Calculated properties

3C-gallium(III) phosphide, defect pair of a vacant Ga site and Te incorporated on the P sublattice, charge -1, spin 1/2, about Cs symmetry, nucleus: Te with 3 Ga at 2.60 to 2.63 Å, part of the defect, 3.59 Å from the atom with the most spin / HSE06 (remark: rough, as it's sensitive to the k-mesh; the isotropic part lacks core polarization; in a test radical the isotropic part was over 25% off the all-electron value) / tellurium-125 principal hyperfine constant smallest in magnitude: -78.6 MHz / ¹²⁵Te A_yy (principal hyperfine value intermediate in magnitude): -80.2 MHz / largest-magnitude principal value of the ¹²⁵Te hyperfine tensor: -126 MHz
gaseous NbF4Cl, name: chlorotetrafluoroniobium / G0W0@ωB97X-D3(BJ)//ωB97X-D3(BJ) (remark: not checked against measurements) / negative of the energy of occupied level 13 relative to vacuum, counted from the highest, degenerate levels grouped: 35.8 eV / negative of the energy of occupied level 14 relative to vacuum, counted from the highest, degenerate levels grouped: 36.8 eV
clean a-Al2O3 slab, surface Al atom (bonded to 3 O, and to Cl of the adsorbate; 0.2 Å below the adsorbate-free surface's top heavy atom) beside intact adsorbed AlCl3, at a coverage of 0.90/nm² / r2SCAN ΔSCF on r2SCAN+rVV10 geometries (remark: its lab check passed, but had no case like this; one small patch, and a learned potential made the glass; partly dissociated, with a bond stretched by over 18%; its calibration, in a metal, may not carry over; a bond of the surface opens) / Al 2p3/2 binding energy (referenced to the vacuum level of the adsorbate-free surface, calibrated to one measured line): 80.47 eV
IrO2 (P42/mnm), interstitial Si / RPBE on r2SCAN geometries (remark: not checked against measurements) / heat of solution of Si from bulk silicon: 0.80 eV
YPt2Si2 (I4/mmm) / PBEsol (remark: the lattice has imaginary phonons at 295 K in one or more functionals) / a: 4.1208 Å / c-axis length: 9.8831 Å
Ba4Zr3O10 in the Ruddlesden-Popper structure, (001)-oriented film under 0% biaxial strain, space group I4/mmm, axes of the ideal Ruddlesden-Popper cell with a ≤ b, single domain, 0 K, constant strain / r2SCAN+rVV10 with PBEsol's Born charges and ε∞ (remark: not checked against measurements) / secant permittivity along the film normal between ±1 MV/cm: 27.5 / field-induced polarization perpendicular to the film at 1 MV/cm: 2.34 μC cm⁻² / stored energy density U (E = 1 MV/cm, out of plane): 1.17 J/cm³
thermal ALD of CuAl2 on Al/Cu-terminated θ-CuAl2(101) from [Cu(iPr-amd)]2, then AlI3, then H2, doses: 10 Pa for 2 s then 100 Pa for 10 s then 100 Pa for 10 s, with 5 s purges, iPr-amd: N,N'-diisopropylacetamidinate / a mean-field microkinetic model on optB88-vdW//rev-vdW-DF2 (worse than guessing on published processes) (remark: this model missed its lab check; growth from the precursor alone may be false; the precursor already loosens a ligand as it lands; the model has no sink for the precursor's carbon, so any that stays limits growth; saturation is unsure, as dense layers rebuild the surface; no growth of CuAl2, with solid C favoured; that may be false, as this functional puts deposition too far uphill) / net areal density of Al atoms added per cycle at 200 °C: 0.00 atoms/nm² / net areal density of Cu atoms added per cycle at 200 °C: 0.010 atoms/nm²
GaSb (F-43m), under a constant hydrostatic pressure of 4 GPa, in tension along [100], other stresses relaxed, stress and strain counted from the hydrostatic state / r2SCAN / ε_trans along [010] at ε_axial = +1%: -0.3 % / ε_trans along [010] at ε_axial = +2.5%: -0.8 % / ε_trans along [010] at ε_axial = +5%: -1.6 % / ε_trans along [010] at ε_axial = +7.5%: -2.3 % / ε_trans along [010] at ε_axial = +10%: -2.9 % / ε_trans along [010] at ε_axial = +12.5%: -3.4 %
atomic O on the Al-terminated RuAl(100) surface, the most weakly bound atom of an adsorbed layer of 9.8 O atoms/nm² (7 per cell), with the others left on the surface, most stable site / rev-vdW-DF2 (remark: the layer reconstructs the surface, and other reconstructions may be lower) / largest shift in a host atom's position caused by all oxygen atoms in the cell: 1.86 Å / host deformation energy E_def (per cell, all O atoms combined): 6.68 eV
Mo (molybdenum) (Im-3m), Mg-C pair (Mg on Mo's site and interstitial C), separated by 2.24 Å, 4 host atoms adjacent to both, 5 Mo around C, 108-site supercell / r2SCAN / change in relaxation volume upon pair formation: 0.3 Å3 / maximum displacement d_max of the host atoms: 0.36 Å / q_Bader(Mg): 1.53 e / closest Mg-Mo contact: 2.80 Å / off-center displacement of Mg: 0.04 Å / q_Bader(C): -1.55 e
gaseous BEt, name: ethylboron / G0W0@ωB97X-D3(BJ)//ωB97X-D3(BJ) (remark: not checked against measurements) / negative of the energy of occupied level 6 relative to vacuum, counted from the highest, degenerate levels grouped: 21.5 eV / negative of the energy of occupied level 7 relative to vacuum, counted from the highest, degenerate levels grouped: 25.0 eV
β-Si3N4(0001) with 6.0 NH2 and 6.0 NH per nm², reaction N-H* + Sn(iPr)(NMe2)3 → N-Sn(iPr)(NMe2)2* + HNMe2 (first ligand exchange), 1.50 nm² cell / HSE06-D3(BJ)//r2SCAN+rVV10 (remark: r2SCAN+rVV10 missed its lab check on barriers) / energy barrier relative to the adsorbed reactants: 1.12 eV / transition-state energy relative to the separated reactants: 0.16 eV / reverse activation barrier E_a,r with respect to the adsorbed products: 0.33 eV
TiAl (titanium aluminide) (P4/mmm), free-standing 2.95 nm thick (110) film, four-atom-cell indexing, 21 atomic layers, symmetric Al termination, T = 300 K, current direction [001] / PBEsol on rescaled r2SCAN geometries (remark: not checked against measurements; functionals differ widely on its moments) / width-normalised ballistic conductance for a chemical potential shift of -0.2 eV: 25.0 G₀/nm / width-normalised ballistic conductance for a chemical potential shift of -0.1 eV: 24.6 G₀/nm / width-normalised ballistic conductance for a chemical potential shift of +0.1 eV: 25.3 G₀/nm / width-normalised ballistic conductance for a chemical potential shift of +0.2 eV: 25.4 G₀/nm
monoclinic hafnium dioxide (P21/c), defect pair of Ti incorporated on the Hf sublattice and Ba incorporated on the Hf sublattice, minimum-energy configuration at every charge state / r2SCAN (remark: the supercell may bias an open shell's anisotropy; not checked against measurements) / rate of change of the formation energy with equibiaxial tensile strain in (001), charge -3, Fermi level at the top of the valence band: -381 meV/% / rate of change of formation energy with axial tensile strain, stress applied along [100] only, charge -3, electron chemical potential at the valence band maximum: -244 meV/%
a-In–Ga–Zn–O with cation ratio In:Ga:Zn = 5:1:6, O atom (bonded to 2 In and 2 Zn; 3.26 Å from the defect) at an O vacancy (charge 0; the missing O was bonded to 1 In and 2 Zn; nearest metals In at 1.3 Å, Zn at 1.7 Å, Zn at 2.7 Å, Zn at 2.8 Å and Zn at 3.2 Å) / r2SCAN (remark: such values missed their lab check; a learned potential made the glass; includes a lasting rearrangement of the glass) / nuclear quadrupole coupling constant C_Q of ¹⁷O: -3.44 MHz / EFG asymmetry parameter η: 0.39
hydroxylated wurtzite ZnO(10-10) with 3.0 on-top OH, 3.0 μ-OH and 3.0 H2O per square nanometre, surface O atom (bonded to H and Zn, and to In of the adsorbate; accepting an H bond from O; 0.1 Å above the adsorbate-free surface's top heavy atom) beside the adsorbed product of the step O-H* + InMe3 → O-InMe2* + CH4, at a coverage of 0.75/nm² / r2SCAN ΔSCF on r2SCAN+rVV10 geometries (remark: its lab check passed, but had no case like this; the product may have lower forms) / O 1s binding energy (referenced to the vacuum level of the adsorbate-free surface, calibrated to one measured line): 536.58 eV / O 1s CLS relative to the substrate component: 1.62 eV / initial-state contribution to the O 1s core-level shift relative to the substrate peak: 0.44 eV / final-state component of the O 1s CLS (referenced to the substrate line): 1.18 eV